Ti6PdSn (Pm-3) was studied in r2SCAN, where its D(E_F) with spin-orbit interaction equals 0.99 per eV per atom. La₃ScSb₄ (No. 13) was studied in r²SCAN+rVV10, where its D(E_F) with spin-orbit interaction equals 0.10 per eV per atom.